r2SCAN on rescaled PBEsol geometries gives (0001) cleavage through a layer of interstitial He in cobalt (space group P63/mmc, hexagonal) (4.78 He per nm² or 1 per 4 primitive cells of the plane, neutral cell, cut between atomic planes 1.98 Å apart) (remark: not checked against measurements) a rigid ΔW_sep per He atom (doped minus pure crystal) of -2.00 eV, an ideal cleavage strength (rigid separation, estimated at the opening where the PBEsol stress peaks) of 22.0 GPa and a relative change in peak traction with respect to the pure crystal, estimated at the PBEsol peak opening of -36.7 %.